Simulation summary

interstitial Al atom in low-density a-SiO2, charge state +1, EF at midgap, averaged over the lowest-energy site of each cell by PBEsol on r2SCAN geometries (remark: not checked against measurements; the glass is a bond-switching model) -> solution energy (against bulk Al) 1.07 eV, solution energy (against a free Al atom) -2.74 eV
clean Cu2O(111) surface, ordered monolayer of the thiol C6HF5S (R-SH → RS* + H*, R = pentafluorophenyl, H* on a surface anion), Γ = 2.15 molecules nm⁻², 2/cell by rev-vdW-DF2 (remark: this kind of calculation missed its lab check; a non-stoichiometric surface may be more stable; includes a rearrangement of the surface) -> monolayer thickness (from the uncoated surface's top atom to the molecules', not counting H) 4.6 Å
amorphous InGaZnO4 (cooled at 270 K/ps), Ga atom (neighbours O at 1.84, 1.91 and 1.96 Å; H at 1.56 Å; nearest metal Zn at 3.02 Å; 1.56 Å from the defect) at interstitial H (charge -1; as H on metal; nearest metals Ga at 1.6 Å, Zn at 2.5 Å, Zn at 2.8 Å, Ga at 3.1 Å and Ga at 3.2 Å) by r2SCAN ΔSCF (remark: not checked against measurements; a learned potential made the glass; usually not the lowest form at this charge; without the cell's charged background, about 0.2 eV higher per unit of positive charge) -> core-level Ga 2p binding-energy shift (relative to its element's mean in the defect-free film) -0.57 eV
wurtzite gallium mononitride, Li substituting for Ga, charge 0, spin 1, about Cs symmetry, nucleus: Ga with 4 N at 1.94 to 1.95 Å, 3.54 Å from the atom with the most spin by r2SCAN on HSE06 geometries (remark: the isotropic part lacks core polarization; in a test radical the isotropic part was over 25% off the all-electron value) -> isotropic ⁶⁹Ga hyperfine coupling a -8.52 MHz, axial ⁶⁹Ga hyperfine coupling b (A∥ = a + 2b) 0.28 MHz
the aqueous cleavage of the Si-O bond of Si(OSiH3)(OH)F-OSiH3 (a cluster model of SiO2) by OH⁻, 3 further explicit waters, etchant at 1 mol/L, associative path by DLPNO-CCSD(T)/CBS//B3LYP-D4 plus ωB97M-V/SMD solvation (remark: this method missed its lab check) -> Gibbs energy of the reactant complex relative to the separated reactants (25 °C) -28.3 kJ/mol, Gibbs energy of the first transition state relative to the separated reactants (Si-O forms, 25 °C) 40.1 kJ/mol, Gibbs energy of the intermediate relative to the separated reactants (adduct, 25 °C) -23.8 kJ/mol, Gibbs energy of the second transition state relative to the separated reactants (Si-O breaks, 25 °C) 14.8 kJ/mol, Gibbs energy of the product complex relative to the separated reactants (25 °C) -18.7 kJ/mol
attack of water on Si(OH)3-OTi(OH)3 (a cluster representing titanium silicate) that breaks the Si–O bond in aqueous solution, neat H₂O, associative path, 3 added explicit H₂O by ωB97M-V/C-PCM//B3LYP-D4 (remark: this method missed its lab check; includes the metal's uptake of water; the metal may hold too few waters; forms with a further bridge, which can be much lower, were left out) -> Gibbs energy of the reactant complex relative to the separated reactants (25 °C) 1.9 kJ/mol, Gibbs energy of the intermediate relative to the separated reactants (adduct, 25 °C) 68.3 kJ/mol, Gibbs energy of the product complex relative to the separated reactants (25 °C) 23.6 kJ/mol
a-Ga-Zn-O (cation ratio Ga:Zn = 1:5), Ga atom (bonded to 4 O; 3.74 Å from the defect) at an O vacancy (charge +2; the missing O was bonded to 1 Ga and 3 Zn; nearest metals Zn at 2.1 Å, Zn at 2.2 Å, Zn at 2.3 Å, Ga at 2.4 Å and Zn at 3.5 Å) by LAK on r2SCAN geometries (remark: such values missed their lab check; a learned potential made the glass; includes a lasting rearrangement of the glass) -> quadrupole coupling C_Q of ⁷¹Ga 20.1 MHz
beta-trisilicon tetranitride in P63/m, hexagonal, C substituting for N complexed with C substituting for Si, charge +1, on the N site with 3 Si at 1.73 Å, atom: C with 1 C at 1.68 Å, 1 N at 1.82 Å and 2 Si at 1.93 Å, part of the defect by PBEsol ΔSCF on r2SCAN geometries (remark: such values missed their lab check) -> core-level C 1s binding-energy shift (relative to C on Si's site at charge 0) -3.54 eV